Relaxed structures from a DFT study of O on As's site at the B core of the 30° Shockley partial in BAs (F-43m)

They can include metastable forms and reference structures, such as a clean host or a free molecule. Learned potentials proposed many of the starting structures, and made any amorphous part.

The defect in the dipole's cell (As287B288O, net moment 1 μB), relaxed in r2SCAN:
576
Lattice="18.0959 -16.6167 0.8433 17.1672 16.6167 -0.6945 0 0 13.5337" pbc="T T T"
As 10.552 7.956 -0.267
B 12.527 8.643 -0.171
B 24.259 8.63 -0.206
As 12.542 10.731 -0.154
B 14.58 3.106 -0.052
As 14.528 5.179 -0.11
As 20.4 5.176 -0.081
B 16.485 5.865 -0.085
B 22.338 5.874 -0.123
As 16.465 7.937 -0.101
As 22.319 7.934 -0.139
B 18.421 8.623 -0.095
As 18.426 10.695 -0.076
B 14.522 11.402 -0.089
B 20.378 11.381 -0.094
As 18.513 2.413 -0.011
B 20.449 3.109 -0.031
B 26.131 3.212 -0.036
As 14.568 13.477 -0.026
As 20.403 13.452 -0.042
B 16.544 14.169 0.002
As 16.665 -0.353 0.093
B 12.801 0.333 0.08
B 18.596 0.341 0.075
B 22.658 -2.396 0.231
As 10.907 -0.387 0.153
B 10.94 -2.473 0.256
As 24.712 -5.843 0.381
B 9.052 -5.305 0.401
As 9.054 -3.284 0.397
As 26.692 -3 0.424
As 7.091 -5.942 0.5
B 26.682 -5.118 0.47
B 5.176 -2.476 0.608
As 5.226 -0.373 0.739
B 28.705 -2.369 0.773
B 3.343 0.352 0.822
As 34.767 -0.353 0.96
B 32.846 0.351 1
As 3.542 2.436 0.998
As 28.836 -0.294 1.146
B 5.548 3.113 1.078
As 5.592 5.193 1.153
B 29.077 3.179 1.271
As 29.124 5.226 1.311
B 7.579 5.859 1.318
B 9.565 8.667 1.389
As 9.649 2.366 1.5
As 27.154 2.53 1.523
As 11.565 5.173 1.497
B 25.234 5.935 1.474
As 13.516 7.949 1.54
As 25.23 7.972 1.47
B 11.61 3.093 1.567
B 23.316 3.134 1.632
As 17.471 5.174 1.618
As 23.31 5.199 1.565
B 13.53 5.869 1.561
B 19.418 5.864 1.61
As 19.397 7.931 1.594
B 15.484 8.631 1.585
B 21.343 8.619 1.565
As 15.494 10.706 1.606
As 21.342 10.681 1.579
B 17.459 11.392 1.625
As 8.095 -0.564 1.746
B 21.526 0.353 1.747
As 15.577 2.413 1.668
As 21.41 2.424 1.68
B 17.522 3.104 1.67
As 17.498 13.467 1.682
B 19.457 14.161 1.676
As 15.74 -14.176 1.81
B 17.717 -13.475 1.816
As 13.75 -0.362 1.806
As 19.598 -0.349 1.773
As 25.387 -0.287 1.768
B 9.905 0.313 1.81
B 15.68 0.341 1.776
As 17.783 -11.405 1.892
B 13.899 -10.706 1.945
B 19.75 -10.714 1.915
As 19.773 -8.638 1.944
B 15.859 -7.949 1.939
As 15.848 -5.881 1.931
B 17.794 -5.186 1.922
As 11.915 -3.146 1.949
As 17.752 -3.115 1.875
B 13.839 -2.434 1.887
B 19.697 -2.42 1.875
As 13.912 -8.643 1.969
B 21.739 -7.948 1.989
As 21.736 -5.869 1.974
B 11.945 -5.214 1.988
B 23.699 -5.168 2.037
As 23.667 -3.088 1.97
B 25.618 -2.35 2.026
As 25.693 -8.656 2.138
B 10.018 -7.985 2.077
As 10.015 -5.935 2.084
B 8.07 -2.571 2.079
As 27.677 -5.848 2.206
B 6.119 -5.257 2.217
B 27.154 0.574 2.185
As 6.13 -3.204 2.251
B 29.664 -5.189 2.373
As 29.707 -3.111 2.443
B 6.347 0.316 2.409
B 31.71 -2.441 2.519
As 2.382 -0.361 2.495
B 0.463 0.349 2.537
As 31.9 -0.356 2.68
B 30.023 0.348 2.755
As 6.553 2.386 2.764
As 30.07 2.45 2.891
B 28.162 5.922 3.029
B 8.576 3.03 3.093
As 8.577 5.141 3.057
As 26.201 5.293 3.147
As 10.553 7.955 3.118
B 26.199 3.29 3.176
B 10.554 5.856 3.152
As 22.318 7.939 3.249
B 12.528 8.64 3.217
B 24.26 8.637 3.187
As 12.544 10.724 3.236
As 12.622 2.403 3.31
As 24.317 2.461 3.305
B 14.577 3.104 3.336
As 14.526 5.178 3.276
As 20.398 5.178 3.307
B 16.484 5.865 3.3
B 22.336 5.878 3.265
As 16.466 7.937 3.283
B 18.423 8.624 3.29
As 18.429 10.696 3.307
B 14.522 11.399 3.3
B 20.384 11.383 3.29
As 20.417 13.456 3.338
B 24.357 0.371 3.411
As 18.508 2.414 3.381
B 20.436 3.109 3.363
As 14.567 13.474 3.366
B 16.541 14.166 3.392
As 18.685 -14.177 3.501
B 14.835 -13.467 3.548
B 20.667 -13.477 3.535
As 16.682 -0.352 3.474
As 22.474 -0.335 3.475
B 12.743 0.333 3.485
B 18.613 0.343 3.458
As 14.872 -11.399 3.612
As 20.726 -11.404 3.608
B 16.823 -10.709 3.597
As 16.838 -8.638 3.626
B 18.792 -7.947 3.632
As 18.782 -5.875 3.623
B 14.868 -5.191 3.624
B 20.737 -5.184 3.646
As 14.828 -3.123 3.581
As 20.694 -3.112 3.593
B 10.927 -2.46 3.644
B 16.763 -2.423 3.556
B 22.641 -2.405 3.618
As 10.811 -0.394 3.558
B 22.705 -10.722 3.674
As 11.001 -8.652 3.742
As 22.729 -8.638 3.698
B 12.941 -7.953 3.675
As 12.93 -5.891 3.668
B 24.704 -7.949 3.796
As 24.711 -5.852 3.763
B 9.027 -5.24 3.791
As 9.016 -3.173 3.79
As 26.702 -3.028 3.799
As 7.086 -5.929 3.891
B 26.688 -5.133 3.852
B 5.207 -2.482 3.99
B 27.228 0.563 4.006
B 28.738 -2.391 4.128
As 5.342 -0.393 4.097
B 3.414 0.341 4.175
As 34.752 -0.357 4.368
As 28.991 -0.319 4.401
B 32.832 0.35 4.412
As 3.552 2.429 4.371
B 5.553 3.106 4.449
As 5.595 5.189 4.531
B 29.134 3.193 4.614
As 27.216 2.512 4.722
As 29.145 5.237 4.682
B 7.58 5.856 4.7
B 9.565 8.666 4.775
As 9.622 2.356 4.89
As 11.558 5.168 4.883
As 23.318 5.196 4.95
B 13.527 5.864 4.946
B 25.246 5.922 4.868
As 13.516 7.944 4.925
As 25.237 7.964 4.863
As 25.527 -0.279 5.026
B 11.596 3.084 4.953
B 23.352 3.13 5.001
As 17.473 5.174 5.005
B 19.421 5.863 4.998
As 19.397 7.93 4.981
B 15.484 8.627 4.969
B 21.343 8.617 4.954
As 15.497 10.702 4.989
As 21.339 10.678 4.969
B 17.462 11.39 5.008
B 15.692 0.342 5.148
As 15.582 2.413 5.054
As 21.431 2.422 5.06
B 17.527 3.105 5.061
As 17.506 13.463 5.063
B 19.465 14.16 5.054
As 15.787 -14.175 5.216
B 17.744 -13.474 5.215
As 13.768 -0.36 5.172
As 19.592 -0.348 5.176
B 9.798 0.301 5.248
B 21.516 0.35 5.155
As 17.792 -11.402 5.279
B 13.916 -10.696 5.324
B 19.755 -10.71 5.301
As 19.777 -8.634 5.329
B 15.865 -7.944 5.324
As 15.85 -5.877 5.317
B 17.796 -5.184 5.307
As 11.919 -3.145 5.326
As 17.752 -3.114 5.262
As 23.681 -3.079 5.348
B 13.844 -2.433 5.266
B 19.695 -2.42 5.263
As 13.92 -8.635 5.352
B 10.022 -7.982 5.45
B 21.743 -7.945 5.374
As 10.018 -5.935 5.449
As 21.74 -5.865 5.357
B 11.948 -5.212 5.367
B 23.706 -5.163 5.418
B 25.647 -2.343 5.388
As 25.693 -8.658 5.522
B 8.044 -2.565 5.548
As 27.674 -5.849 5.594
B 6.115 -5.265 5.613
As 6.117 -3.214 5.656
B 29.659 -5.186 5.761
As 29.697 -3.103 5.834
B 6.232 0.334 5.85
B 31.696 -2.436 5.909
As 8.034 -0.56 5.911
As 2.418 -0.362 5.856
B 0.502 0.349 5.902
As 31.819 -0.345 6.091
B 29.875 0.382 6.169
As 6.525 2.398 6.159
As 30.054 2.464 6.266
As 8.572 5.143 6.443
B 28.177 5.91 6.405
B 8.565 3.036 6.481
B 26.268 3.131 6.484
As 26.245 5.2 6.51
B 10.551 5.856 6.537
As 10.552 7.956 6.502
As 22.323 7.929 6.635
B 12.528 8.64 6.6
B 24.267 8.615 6.578
As 12.545 10.726 6.619
As 12.63 2.404 6.689
As 24.36 2.441 6.674
B 14.579 3.106 6.719
As 14.528 5.179 6.659
As 20.408 5.174 6.693
B 16.485 5.866 6.685
B 22.349 5.868 6.653
As 16.465 7.937 6.668
B 18.421 8.624 6.675
As 18.426 10.695 6.693
B 14.525 11.398 6.679
B 20.378 11.381 6.676
As 14.575 13.471 6.742
As 20.403 13.452 6.727
As 22.567 -0.335 6.835
B 12.8 0.333 6.848
B 18.602 0.342 6.849
B 24.522 0.381 6.758
As 18.526 2.413 6.769
B 20.471 3.107 6.754
B 16.55 14.166 6.769
As 18.712 -14.177 6.888
B 14.839 -13.471 6.93
B 20.684 -13.478 6.918
B 16.761 -2.422 6.942
As 10.907 -0.387 6.921
As 16.669 -0.351 6.864
As 14.875 -11.4 6.996
As 20.733 -11.404 6.99
B 16.826 -10.708 6.982
As 16.841 -8.636 7.01
B 18.796 -7.944 7.017
As 18.787 -5.871 7.007
B 14.866 -5.19 7.009
B 20.743 -5.179 7.03
As 14.825 -3.12 6.966
As 20.705 -3.105 6.975
B 10.94 -2.473 7.024
B 22.66 -2.404 6.997
B 22.71 -10.724 7.057
As 10.999 -8.652 7.124
As 22.732 -8.638 7.081
B 12.942 -7.954 7.058
As 12.926 -5.891 7.053
As 24.711 -5.849 7.147
B 24.705 -7.948 7.179
B 9.052 -5.305 7.17
B 26.684 -5.125 7.238
As 9.053 -3.284 7.165
As 26.691 -3.013 7.187
As 7.095 -5.95 7.278
B 5.176 -2.475 7.377
B 28.713 -2.374 7.523
As 5.226 -0.372 7.508
B 3.343 0.352 7.59
As 34.784 -0.357 7.724
B 32.873 0.35 7.762
As 3.542 2.436 7.768
B 5.548 3.114 7.846
As 28.881 -0.299 7.888
As 5.592 5.194 7.921
B 29.145 3.182 7.992
As 29.148 5.233 8.068
B 7.579 5.86 8.087
As 27.22 2.528 8.161
As 25.257 7.922 8.245
B 9.565 8.67 8.159
As 9.647 2.366 8.267
B 11.607 3.093 8.334
As 11.563 5.173 8.265
As 23.342 5.18 8.335
B 25.283 5.848 8.253
B 13.529 5.869 8.329
As 13.516 7.948 8.309
B 21.346 8.617 8.335
As 21.343 10.68 8.348
As 15.58 2.412 8.436
B 17.526 3.104 8.44
B 23.439 3.122 8.41
As 17.474 5.174 8.387
B 19.422 5.862 8.38
As 19.398 7.93 8.363
B 15.483 8.631 8.353
As 15.494 10.706 8.375
B 17.458 11.393 8.394
B 19.457 14.162 8.444
As 8.094 -0.565 8.514
As 19.616 -0.345 8.543
As 25.422 -0.283 8.535
B 15.681 0.341 8.544
B 21.556 0.349 8.52
As 21.485 2.418 8.453
As 17.499 13.467 8.452
As 15.797 -14.176 8.594
B 17.751 -13.474 8.596
As 17.758 -3.111 8.644
B 19.704 -2.417 8.644
As 13.75 -0.362 8.574
B 9.904 0.313 8.578
As 17.794 -11.402 8.663
B 13.917 -10.698 8.708
B 19.757 -10.711 8.685
As 13.921 -8.636 8.736
As 19.777 -8.635 8.713
B 15.866 -7.944 8.707
As 15.852 -5.876 8.699
As 21.739 -5.865 8.742
B 17.799 -5.182 8.69
As 11.915 -3.146 8.718
As 23.674 -3.083 8.737
B 13.84 -2.434 8.655
B 10.026 -7.986 8.845
B 21.743 -7.945 8.758
B 11.946 -5.215 8.757
B 23.703 -5.164 8.804
B 8.07 -2.571 8.847
B 25.631 -2.346 8.79
As 25.693 -8.654 8.907
As 10.015 -5.936 8.852
B 27.205 0.605 8.851
As 27.676 -5.843 8.977
B 6.12 -5.259 8.987
As 6.13 -3.205 9.02
B 29.662 -5.181 9.142
As 29.704 -3.096 9.209
B 6.346 0.317 9.177
B 31.715 -2.442 9.283
As 2.384 -0.361 9.265
B 0.466 0.35 9.309
As 31.929 -0.362 9.438
B 30.065 0.343 9.493
As 6.553 2.387 9.532
As 30.096 2.436 9.618
As 8.577 5.142 9.824
B 28.175 5.929 9.786
B 8.576 3.031 9.86
B 10.553 5.857 9.919
As 10.552 7.957 9.885
B 24.271 8.615 9.949
B 26.469 3.14 9.991
As 14.525 5.177 10.042
As 26.269 5.202 9.958
B 22.352 5.867 10.029
As 16.465 7.937 10.05
As 22.325 7.929 10.013
B 12.526 8.644 9.985
As 12.541 10.732 10.004
As 12.621 2.402 10.075
As 18.526 2.413 10.141
As 24.452 2.442 10.127
B 14.575 3.103 10.101
B 20.466 3.105 10.122
As 20.41 5.173 10.07
B 16.483 5.865 10.066
B 18.422 8.624 10.056
As 18.429 10.697 10.075
B 14.519 11.402 10.069
B 20.383 11.384 10.056
As 14.563 13.477 10.135
As 20.417 13.457 10.106
As 16.685 -0.351 10.24
As 22.51 -0.329 10.248
B 18.62 0.342 10.222
B 24.407 0.373 10.195
B 16.538 14.168 10.16
As 18.695 -14.176 10.281
B 14.851 -13.466 10.31
B 20.673 -13.476 10.31
As 14.829 -3.123 10.348
B 16.764 -2.423 10.323
As 10.81 -0.394 10.325
B 12.742 0.332 10.251
As 14.872 -11.404 10.379
As 20.729 -11.402 10.378
B 16.823 -10.708 10.367
B 22.707 -10.719 10.444
As 16.838 -8.639 10.394
B 12.942 -7.955 10.441
B 18.794 -7.945 10.401
As 12.932 -5.894 10.436
As 18.785 -5.873 10.391
B 14.868 -5.192 10.391
B 20.742 -5.178 10.415
As 20.704 -3.106 10.362
B 10.927 -2.461 10.411
B 22.655 -2.395 10.387
As 11.006 -8.652 10.507
As 22.732 -8.633 10.466
As 24.715 -5.841 10.531
B 24.706 -7.942 10.564
B 9.028 -5.242 10.558
B 26.688 -5.118 10.622
As 9.015 -3.175 10.557
As 26.699 -3.002 10.567
B 27.377 0.858 10.619
As 7.092 -5.942 10.653
B 5.206 -2.48 10.756
B 28.71 -2.345 10.88
As 5.341 -0.392 10.865
B 3.413 0.342 10.945
O 27.491 2.425 10.934
As 34.748 -0.354 11.14
As 28.999 -0.256 11.143
As 3.555 2.43 11.143
B 32.825 0.351 11.183
B 28.897 3.046 11.24
B 5.555 3.107 11.219
As 5.597 5.19 11.299
As 29.068 5.157 11.435
B 7.581 5.858 11.467
B 9.564 8.671 11.542
As 11.558 5.168 11.649
B 25.261 5.892 11.64
As 25.244 7.944 11.624
As 9.622 2.356 11.656
B 11.596 3.084 11.719
As 23.326 5.188 11.716
B 13.526 5.865 11.712
As 13.515 7.945 11.69
As 19.397 7.929 11.743
B 15.483 8.628 11.735
B 21.343 8.616 11.714
As 21.339 10.677 11.731
As 25.605 -0.14 11.82
As 15.582 2.413 11.814
As 21.448 2.42 11.82
B 17.526 3.104 11.816
B 23.38 3.126 11.773
As 17.473 5.174 11.766
B 19.42 5.862 11.758
As 15.496 10.703 11.756
B 17.46 11.392 11.775
As 17.503 13.466 11.831
B 19.463 14.161 11.821
As 13.767 -0.361 11.937
As 19.595 -0.349 11.939
B 15.691 0.341 11.912
B 21.522 0.35 11.917
As 15.764 -14.175 11.99
B 17.731 -13.473 11.99
As 17.788 -11.402 12.049
As 17.75 -3.118 12.028
B 13.843 -2.434 12.032
B 19.696 -2.421 12.029
B 9.798 0.301 12.015
B 13.873 -10.753 12.087
B 19.754 -10.708 12.07
As 13.894 -8.668 12.118
As 19.778 -8.63 12.097
B 15.848 -7.964 12.09
B 21.747 -7.936 12.142
As 15.841 -5.889 12.083
As 21.749 -5.851 12.125
B 11.947 -5.215 12.134
B 17.791 -5.191 12.074
As 11.918 -3.147 12.093
As 23.706 -3.037 12.118
B 10.023 -7.988 12.215
As 10.017 -5.939 12.216
B 23.721 -5.138 12.187
B 25.688 -2.262 12.16
As 25.694 -8.655 12.289
B 8.044 -2.565 12.314
As 27.672 -5.841 12.36
B 6.114 -5.264 12.371
As 6.117 -3.214 12.417
B 29.652 -5.167 12.522
As 29.681 -3.074 12.597
As 2.413 -0.361 12.625
B 6.234 0.335 12.617
B 31.684 -2.426 12.675
As 8.035 -0.56 12.677
B 0.495 0.35 12.673
As 31.794 -0.336 12.861
As 6.527 2.398 12.926
B 29.836 0.379 12.952
As 29.883 2.447 13.005
B 8.567 3.036 13.248
As 8.573 5.143 13.21
B 28.15 5.888 13.177
As 26.216 5.209 13.315
B 10.552 5.857 13.303
B 24.499 0.407 13.536
As 12.631 2.404 13.454
As 24.308 2.458 13.487
As 22.555 -0.327 13.605
As 18.701 -14.176 13.657
B 14.734 -13.479 13.671
B 20.679 -13.478 13.686
B 16.806 -10.718 13.746
As 14.822 -3.124 13.731
As 20.704 -3.105 13.74
B 16.757 -2.425 13.707
As 14.843 -11.414 13.762
As 20.731 -11.404 13.757
B 22.709 -10.723 13.824
As 16.83 -8.645 13.776
As 22.732 -8.636 13.848
B 12.931 -7.965 13.824
B 18.789 -7.949 13.783
As 12.922 -5.898 13.818
As 18.783 -5.875 13.773
B 14.861 -5.196 13.775
B 20.741 -5.179 13.796
As 10.991 -8.667 13.889
B 24.706 -7.945 13.946
